Simulation summary

Task: estimate the r2SCAN+rVV10 result for a gain peak (mostly the O-H stretch of hydrogen-bonded OH bonded to two Al; the higher in wavenumber of 2 such) in the infrared difference spectrum (after less before, reacting groups only, field normal to the surface, 20 cm-1 line width) of the step O-H* + (O)2MoF4* → (O)3MoF3* + HF (earlier: MoF6 binds at O-H and loses F as HF, then the grafted group loses F as HF to another O-H) on α-Al₂O₃(0001) (hydroxylated, bridging OH: 15.3 nm⁻²) (simulation cell of 1.4 nm²) (remark: such values missed their lab check in r2SCAN+rVV10; the product may have lower forms).
Answer: harmonic wavenumber 3604 cm-1